First-principles data

Q: What does AM05 give for MoAg (space group Cmmm, orthorhombic)?
A: The density of states within about 0.2 eV of the Fermi level is 0.676 states/eV per atom and the mean Fermi velocity is 5.638 10⁵ m/s.

Q: What does DFT (PBE) give for Cd3Y2Pb3 (space group P-6m2, hexagonal)?
A: The density of states within about 0.2 eV of the Fermi level is 0.463 states/eV per atom.

Q: What does SCAN give for PdPtSn2 (space group Pmn21, orthorhombic) (in the unit cell of PdNiSn2)?
A: The density of states within about 0.2 eV of the Fermi level is 0.215 states/eV per atom.

Task: estimate the vdW-DF-cx result for HfNb3N4 (space group R-3m, rhombohedral) (under 4 GPa pressure).
Answer: density of states within about 0.2 eV of the Fermi level 0.389 states/eV per atom

Q: What does DFT-LDA give for TiVMoN3 (space group P3m1, trigonal) (under 6 GPa pressure)?
A: The density of states within about 0.2 eV of the Fermi level is 0.492 states/eV per atom.

Q: What does DFT-LDA give for TiMnGa2 (space group Cmmm, orthorhombic) (under biaxial strain of +1.5% in the (001) plane)?
A: The density of states within about 0.2 eV of the Fermi level is 0.720 states/eV per atom, the spin polarisation near the Fermi level is 8.14 % and the largest spin moment on one atom is 2.311 μB.

Task: estimate the DFT (PBE) result for Co3Fe (space group Pm-3m, cubic).
Answer: density of states within about 0.2 eV of the Fermi level 1.037 states/eV per atom, mean Fermi velocity 3.348 10⁵ m/s, spin polarisation near the Fermi level -65.70 %, shear modulus (Hill average) 84.91 GPa, Young's modulus (Hill average) 223.3 GPa and elastic constant C11 262.4 GPa

Task: estimate the DFT (PBE) result for IrPt (space group P-3m1, trigonal).
Answer: density of states within about 0.2 eV of the Fermi level 1.490 states/eV per atom

Q: What does PBEsol+SOC give for ScAg2 (space group I4/mmm, tetragonal) (in the unit cell of ScCu2)?
A: The density of states within about 0.2 eV of the Fermi level is 0.330 states/eV per atom and the mean Fermi velocity is 5.593 10⁵ m/s.

Q: What does AM05 give for AlB2-type zirconium diboride (under biaxial strain of -2.4% in the (0001) plane)?
A: The density of states within about 0.2 eV of the Fermi level is 0.095 states/eV per atom, the energy relative to the unstrained cell is 21.47 meV/atom and the mean in-plane stress, positive in tension is -14.82 GPa.

Q: What does WC give for CrB-type HfAl (space group Cmcm) (at 5 GPa)?
A: The density of states within about 0.2 eV of the Fermi level is 0.542 states/eV per atom and the mean Fermi velocity is 4.881 10⁵ m/s.

Task: estimate the DFT (PBEsol) result for Pt3Zn3Ge2 (space group Pm, monoclinic) (-2.4% biaxial (001) strain at constant perpendicular cell length).
Answer: density of states within about 0.2 eV of the Fermi level 0.311 states/eV per atom, energy relative to the unstrained cell 17.50 meV/atom and mean in-plane stress, positive in tension -7.941 GPa